First-principles data

With r²SCAN+rVV10, we obtain for Ga$_{3}$PTe$_{3}$ (space group Cm) a C46 of 6.0 GPa.
With r²SCAN+U, we obtain for MnAl2TiO6 (space group R3) a C11 of 399 GPa, a C12 of 179 GPa, a C13 of 112 GPa, a C33 of 333 GPa, a C44 of 94.0 GPa and a C14 of 20.8 GPa.
Calculations on Sc$_{8}$CuAg$_{2}$ intermetallic (space group C2/m) with r2SCAN yield a C11 of 119 GPa, a C12 of 41.5 GPa, a C13 of 50.3 GPa, a C22 of 128 GPa, a C23 of 47.4 GPa and a C33 of 116 GPa.
Calculations on DyPt4In (space group F-43m) with r2SCAN yield a C11 of 235 GPa, a C12 of 154 GPa and a C44 of 78.0 GPa.
Calculations on C$_{3}$H$_{11}$ClNOP (space group P$\bar{1}$) with r²SCAN+rVV10 yield a C24 of -1.3 GPa, a C25 of 0.5 GPa, a C26 of 1.9 GPa, a C34 of -0.3 GPa, a C35 of 4.1 GPa and a C36 of 0.3 GPa.
Calculations on C20H12CuN2O4 (space group C2/c) with r²SCAN+rVV10 yield a C46 of -0.3 GPa.
Calculations on CaSi$_{2}$O$_{5}$ (space group P$\bar{1}$) with r2SCAN yield a C44 of 121 GPa, a C55 of 57.6 GPa, a C66 of 97.6 GPa, a C14 of -1.8 GPa, a C15 of -27.0 GPa and a C16 of 23.4 GPa.
Calculations on Cs4Pr6OsI13 (space group C2/m, No. 12) with r²SCAN+rVV10 yield a C11 of 29.1 GPa, a C12 of 13.1 GPa, a C13 of 11.0 GPa, a C22 of 22.6 GPa, a C23 of 15.6 GPa and a C33 of 30.1 GPa.
Calculations on NiRhRuO$_{6}$ (nickel rhodium ruthenium oxide) (space group P$\bar{3}$1c) with r²SCAN+U yield a C11 of 312 GPa, a C12 of 119 GPa, a C13 of 98.5 GPa, a C33 of 175 GPa, a C44 of 80.2 GPa and a C15 of -16.2 GPa.
Calculations on NaSc3(H2PO3)6(HPO3)2 (space group P-1, #2) with r2SCAN yield a C24 of 15.7 GPa, a C25 of -3.6 GPa, a C26 of -7.2 GPa, a C34 of 1.5 GPa, a C35 of 8.0 GPa and a C36 of -4.6 GPa.
With r2SCAN, we obtain for Y$_{4}$AuS$_{2}$ (yttrium gold sulfide) (space group Cmcm) a C44 of 32.8 GPa, a C55 of 46.8 GPa and a C66 of 65.8 GPa.
Calculations on Ta6VMo (space group I4/mmm) with r2SCAN yield a C11 of 308 GPa, a C12 of 157 GPa, a C13 of 144 GPa, a C33 of 290 GPa, a C44 of 74.7 GPa and a C66 of 64.3 GPa.
Calculations on La$_{2}$Ni$_{4}$InAl intermetallic (space group P$\bar{3}$m1) with r2SCAN yield a C11 of 144 GPa, a C12 of 72.5 GPa, a C13 of 49.8 GPa, a C33 of 105 GPa, a C44 of 25.4 GPa and a C14 of 1.5 GPa.
With r²SCAN+rVV10, we obtain for C$_{12}$H$_{8}$N$_{4}$Nd$_{2}$O$_{14}$ (space group C2/c) a C11 of 36.4 GPa, a C12 of 17.7 GPa, a C13 of 14.0 GPa, a C22 of 84.0 GPa, a C23 of 13.7 GPa and a C33 of 74.3 GPa.
Calculations on NiC$_{2}$N$_{4}$H$_{2}$ (space group Pnnm) with r2SCAN yield a C44 of 12.0 GPa, a C55 of 3.6 GPa and a C66 of 61.6 GPa.
With r2SCAN, we obtain for CuPtF$_{6}$ (copper platinum fluoride) (space group P$\bar{1}$) a C44 of 20.0 GPa, a C55 of 29.0 GPa, a C66 of 18.8 GPa, a C14 of 1.6 GPa, a C15 of -7.2 GPa and a C16 of -3.9 GPa.
Calculations on anti-K2NiF4-type Bi$_{2}$Ca$_{4}$O with r²SCAN+rVV10 yield a C11 of 106 GPa, a C12 of 25.7 GPa, a C13 of 26.9 GPa, a C33 of 91.1 GPa, a C44 of 28.4 GPa and a C66 of 45.7 GPa.
With r²SCAN+rVV10, we obtain for C$_{12}$H$_{15}$N$_{3}$S$_{2}$ (space group Cc) a C11 of 16.4 GPa, a C12 of 13.7 GPa, a C13 of 7.1 GPa, a C22 of 19.8 GPa, a C23 of 6.1 GPa and a C33 of 17.4 GPa.
With r2SCAN, we obtain for CaYRhGa intermetallic (space group Amm2) a C11 of 96.8 GPa, a C12 of 58.0 GPa, a C13 of 57.4 GPa, a C22 of 79.1 GPa, a C23 of 44.8 GPa and a C33 of 77.1 GPa.
With r2SCAN, we obtain for Pd$_{4}$Cu$_{5}$Al intermetallic (space group P$\bar{1}$) a C45 of 1.3 GPa, a C46 of 14.4 GPa and a C56 of 24.7 GPa.
Calculations on Nb$_{4}$CTe$_{5}$ (space group C2/m) with r2SCAN yield a C46 of -3.0 GPa.
Calculations on ThP$_{7}$ (thorium phosphide) (space group P2$_{1}$2$_{1}$2$_{1}$) with r2SCAN yield a C11 of 144 GPa, a C12 of 47.7 GPa, a C13 of 51.0 GPa, a C22 of 161 GPa, a C23 of 32.3 GPa and a C33 of 207 GPa.
Calculations on Hf$_{2}$Ni$_{2}$Pt intermetallic (space group P4/mbm) with r2SCAN yield a C11 of 280 GPa, a C12 of 153 GPa, a C13 of 155 GPa, a C33 of 235 GPa, a C44 of 80.6 GPa and a C66 of 84.9 GPa.
With r²SCAN+U, we obtain for Sr3LaMn4O10 (space group Pm) a C11 of 178 GPa, a C12 of 72.9 GPa, a C13 of 71.4 GPa, a C22 of 257 GPa, a C23 of 78.7 GPa and a C33 of 181 GPa.
Calculations on RhIr$_{5}$B$_{4}$ (rhodium iridium boride) (space group C2/m) with r2SCAN yield a C44 of 108 GPa, a C55 of 100 GPa, a C66 of 154 GPa, a C15 of 79.5 GPa, a C25 of 8.5 GPa and a C35 of -76.0 GPa.
With r2SCAN, we obtain for ScHfZn$_{4}$ intermetallic (space group Pmmm) a C11 of 147 GPa, a C12 of 64.2 GPa, a C13 of 66.5 GPa, a C22 of 221 GPa, a C23 of 50.2 GPa and a C33 of 214 GPa.
Calculations on orthorhombic Sr$_{2}$Si with r2SCAN yield a C44 of 15.6 GPa, a C55 of 17.7 GPa and a C66 of 27.4 GPa.
With r2SCAN, we obtain for BaCa2CuF8 (space group P-1) a C11 of 111 GPa, a C12 of 56.4 GPa, a C13 of 51.1 GPa, a C22 of 89.5 GPa, a C23 of 42.6 GPa and a C33 of 103 GPa.
Calculations on Tb3CuAl3Ge2 (space group P-62m) with r2SCAN yield a C11 of 139 GPa, a C12 of 61.4 GPa, a C13 of 59.8 GPa, a C33 of 174 GPa and a C44 of 85.8 GPa.
With r2SCAN, we obtain for Mg$_{4}$RhAg$_{2}$ intermetallic (space group R$\bar{3}$m) a C11 of 110 GPa, a C12 of 53.8 GPa, a C13 of 45.7 GPa, a C33 of 99.6 GPa, a C44 of 27.9 GPa and a C14 of -2.8 GPa.
With r2SCAN, we obtain for ThNiIn intermetallic (space group P$\bar{6}$2m) a C11 of 144 GPa, a C12 of 57.5 GPa, a C13 of 97.5 GPa, a C33 of 151 GPa and a C44 of 56.0 GPa.
With r2SCAN, we obtain for La3Au2Ge2 (space group C2/m) a C46 of 4.6 GPa.